Simulation summary

HfZr2TaSe8 [C2/m], neutral Zr interstitial, 24-atom cell by BEEF-vdW => mean density of states in a window of roughly ±0.4 eV centred on EF 0.397 states/eV per atom